r2SCAN gives Ga4NP2As (Cm) (+3% uniaxial strain along [001], other dimensions held) a nearest-neighbor distance averaged over all atoms of 2.197 angstrom, a minimum distance from N to its nearest neighbors of 1.986 angstrom and a longest N bond length in the first coordination shell of 2.154 angstrom.